Simulation summary

Task: estimate the r2SCAN result for orthorhombic GeHfIr(100) surface (#62) (6.5 Å film).
Answer: density of states within about 0.2 eV of the Fermi level 0.522 states/eV per atom

Task: estimate the HSE06 result for the (001) surface of TaRhP (Pnma) (3.6 Å film).
Answer: density of states within about 0.2 eV of the Fermi level 0.533 states/eV per atom

Task: estimate the PBEsol result for tetragonal IrPdSnZn (#119).
Answer: density of states within about 0.2 eV of the Fermi level 0.330 states/eV per atom, mean Fermi velocity 7.354 10⁵ m/s, shear modulus (Hill average) 47.83 GPa, Young's modulus (Hill average) 132.2 GPa, elastic constant C11 218.5 GPa and elastic constant C12 157.8 GPa

Task: estimate the r2SCAN+SOC result for trigonal IrMg₆Pd₂ (#164).
Answer: density of states within about 0.2 eV of the Fermi level 0.345 states/eV per atom